formula; case; functional; remark; result
the reaction RuH(PF3)3* → RuH(PF3)2* + PF3* on Ru/Si-terminated CsCl-type RuSi(110); -; rev-vdW-DF2; this method missed its lab check; energy barrier for the surface reaction from the adsorbed initial state 0.85 eV
elementary step CH3C(CH2)CH2* → CH3C(CH)CH2* + H* at the N/Ti-terminated (100) surface of TiN; -; r²SCAN+rVV10//rev-vdW-DF2; the same calculation in rev-vdW-DF2 missed its lab check; energy barrier for the surface reaction from the adsorbed initial state 2.02 eV
reaction Co(acac)3* → Co(CH3C(O)CHC(CH2)O)(acac)2* + H* on Si-terminated CoSi2(111); acac: acetylacetonate; r²SCAN+rVV10//rev-vdW-DF2; the same calculation in rev-vdW-DF2 missed its lab check; "energy barrier for the surface reaction from the adsorbed initial state 0.87 eV; ETS relative to the gas-phase reactant -0.40 eV"
the reaction MoO2I2* → MoO2I* + I* on Mo(110) precovered with 8.9 C per nm²; 1.12 nm² cell; RPBE//rev-vdW-DF2; "the surface itself rearranges; the layer rearranges into a higher form than its reference, and a lower one may exist; it may split as it lands; the layer has a lower arrangement that the search missed; may include a further rebuilding of the surface"; energy barrier for the surface reaction from the adsorbed initial state 0.06 eV
COH* → CO* + H* on the Ni/Si-terminated NiSi(010) surface (lattice parameters b < a < c); -; RPBE//rev-vdW-DF2; -; energy barrier for the surface reaction from the adsorbed initial state 0.62 eV
cyclo[C(CC)CHCHC(CH2)CHCH]* → cyclo[C(CC)CHCHC(CH)CHCH]* + H* on Ru(0001); -; RPBE//rev-vdW-DF2; -; energy barrier for the surface reaction from the adsorbed initial state 0.68 eV
the reaction Ta(HN(CH3)2)(NH2)* → Ta(NH2)* + HN(CH3)2* on N-terminated ε-TaN(10-11); -; r²SCAN+rVV10//rev-vdW-DF2; "the same calculation in rev-vdW-DF2 missed its lab check; the barrier may be too low, as DFT didn't follow the whole path"; energy barrier for the surface reaction from the adsorbed initial state 1.21 eV
cyclo[CH(SiH)CHCHCHCH]* ⟶ (Cp)* + SiH* on TaSi2(10-12) with Si termination; -; r²SCAN+rVV10//rev-vdW-DF2; the same calculation in rev-vdW-DF2 missed its lab check; energy barrier for the surface reaction from the adsorbed initial state 0.70 eV